First-principles data

Q: What does RPBE//r²SCAN+rVV10 give for the reaction Al* + 3 F* + NH3(g) → Al vacancy + AlF3(NH3)(g) at a top Al atom (originally bonded to 2 O and 2 F) on amorphous Al2O3 with 7.2 F/nm² (simulation cell with a 1.11 nm² cross-section parallel to the surface) (remark: not checked against measurements; one patch of a glass that a learned potential made; the surface is metastable, as it has a lower form)?
A: The energy change of the overall reaction per etched atom is 0.26 eV.

Q: What does RPBE//r²SCAN+rVV10 give for the reaction In* + 3 F* + H(Me2amd)(g) → In vacancy + InF2(Me2amd)(g) + HF(g) (Me2amd = N,N'-dimethylacetamidinate) at a top In atom (originally bonded to 6 F) on InF3 (01-12) (simulation cell with a 1.17 nm² cross-section parallel to the surface) (remark: r2SCAN+rVV10 missed its lab check on which materials etch)?
A: The energy change of the overall reaction per etched atom is 2.82 eV.